a-SiC:H with 42 at.% H (modeled as Si$_{40}$C$_{44}$H$_{60}$), reaction Si-C + H2 → Si-H + H-C of one molecule with one Si-C bond, at one 2.1 Å bond picked for a low product, with the attacked Si bonded to 4 C, and the leaving C to 4 Si at angles of 98°, 109° and 128° to the bond; r2SCAN+rVV10 (remark: barely checked against measurements; the glass is a bond-switching model; other bonds change too; probably about 0.2 eV too low, to judge by coupled cluster on molecules); transition-state energy (relative to the free gas and the empty glass) 2.00 eV; activation barrier (from the molecule's lowest state beside the bond) 1.08 eV
gaseous ZnMePh, name: methyl(phenyl)zinc; PBE0-D3(BJ)//ωB97X-D3(BJ) (remark: not checked against measurements; the ion is at best metastable); adiabatic electron affinity -0.24 eV; anion vertical detachment energy 0.54 eV
amorphous InGaZnO_x (In/Ga/Zn molar ratio 1/1/4), In atom (with a share of the trapped electrons; neighbours O at 2.06, 2.06, 2.12 and 2.23 Å; nearest metal Zn at 2.82 Å; 1.92 Å from the defect) at an O vacancy (charge 0; the missing O was bonded to 1 In and 3 Zn; nearest metals Zn at 1.5 Å, Zn at 1.7 Å, In at 1.9 Å, Zn at 2.5 Å and Zn at 3.6 Å); HSE06 on r2SCAN geometries (remark: such values missed their lab check, which had only other elements; a learned potential made the glass); quadrupole coupling C_Q of ¹¹⁵In -210 MHz; field-gradient asymmetry η 0.47
gas-phase reaction TaCl4(hmds) → TaCl4 + hmds, hmds: bis(trimethylsilyl)amido; a collision-limit estimate on PBE0-D3(BJ) (remark: not checked against measurements); log10 of an upper bound on the high-pressure rate constant in s⁻¹ (200 °C) -18.2; log10 of an upper bound on the high-pressure rate constant in s⁻¹ (300 °C) -11.2; log10 of an upper bound on the high-pressure rate constant in s⁻¹ (400 °C) -6.3